Computed values

We ran transition-state theory on HSE06-D3(BJ)//r2SCAN+rVV10 on the reaction O-H* + Ru(dmbd)(CO)3 → O-Ru(CO)3(dmbd·H)* (Ru(dmbd)(CO)3 = tricarbonyl(2,3-dimethylbutadiene)ruthenium) on a-TiO$_{2}$ with a surface OH coverage of 4.1 per nm² (1.46 nm² cell, gas at 10 Pa) (remark: r2SCAN+rVV10 missed its lab check on sticking probabilities; a lower path may exist; one patch of a glass that a learned potential made; the product can fall back, so it assumes a further step that takes 1 s) and found that its lg(r$_{net}$ / s⁻¹) per site, competing pathways excluded, T = 150 °C is -7.3, its lg(r$_{net}$ / s⁻¹) per site, competing pathways excluded, T = 250 °C is -8.7, its lg(r$_{net}$ / s⁻¹) per site, competing pathways excluded, T = 350 °C is -9.8 and its lg(r$_{net}$ / s⁻¹) per site, competing pathways excluded, T = 450 °C is -10.5. When the reaction [C4H10O3P]* + Mo(CO)6 → [C4H10O3P]Mo(CO)5* + CO at a full inhibitor layer of butylphosphonic acid (bound by BuPO3H2 → PC4H10O3* + ½ H2; 5.9 per nm²) on clean molybdenum (110) surface (1.54 nm² cell, gas at 10 Pa) is calculated with transition-state theory on r2SCAN+rVV10 (remark: not checked against measurements; from a constrained structure, not a true saddle; the final products' energy is unknown; with estimated vibrations), the lg(r$_{net}$ / s⁻¹) per site, competing pathways excluded, T = 150 °C is -73.4, the lg(r$_{net}$ / s⁻¹) per site, competing pathways excluded, T = 250 °C is -60.1 and the lg(r$_{net}$ / s⁻¹) per site, competing pathways excluded, T = 350 °C is -51.0. We ran transition-state theory on optB88-vdW//r2SCAN+rVV10 on the reaction Mo(NtBu)2(NMe2)2 → Mo(NtBu)(NMe2)2* + NtBu* (Mo(NtBu)2(NMe2)2 = bis(tert-butylimido)bis(dimethylamido)molybdenum) on clean ruthenium (0001) surface (1.57 nm² cell, gas at 10 Pa) (remark: r2SCAN+rVV10 missed its lab check on sticking probabilities; other bonds change too; with estimated vibrations) and found that its lg(r$_{net}$ / s⁻¹) per site, competing pathways excluded, T = 150 °C is 4.2, its lg(r$_{net}$ / s⁻¹) per site, competing pathways excluded, T = 250 °C is 4.1, its lg(r$_{net}$ / s⁻¹) per site, competing pathways excluded, T = 350 °C is 4.1 and its lg(r$_{net}$ / s⁻¹) per site, competing pathways excluded, T = 450 °C is 4.0. When the reaction OctPO3H2 → C8H18O3P* + H* (by C-H scission; OctPO3H2 = octylphosphonic acid) on clean tungsten (110) surface (1.48 nm² cell, gas at 10 Pa) is calculated with transition-state theory on r2SCAN+rVV10 (remark: this method missed its lab check on sticking probabilities; assumes that the H is carried off; crowded by its periodic images; with estimated vibrations), the lg(r$_{net}$ / s⁻¹) per site, competing pathways excluded, T = 150 °C is 4.2, the lg(r$_{net}$ / s⁻¹) per site, competing pathways excluded, T = 250 °C is 4.2, the lg(r$_{net}$ / s⁻¹) per site, competing pathways excluded, T = 350 °C is 4.2 and the lg(r$_{net}$ / s⁻¹) per site, competing pathways excluded, T = 450 °C is 4.1.